According to r²SCAN+rVV10, La3As2Se in Immm has a calculated density of 6.17 g/cm³, an energy relative to competing phases of -6 meV atom⁻¹, a cohesive energy Ec of 5.62 eV atom⁻¹ and a N(EF) of 0.31 per eV per atom.
At the r2SCAN meta-GGA level, Ca2RhCu3 in R-3m shows a G-modulus of 37 GPa and a Young's modulus of 98 GPa.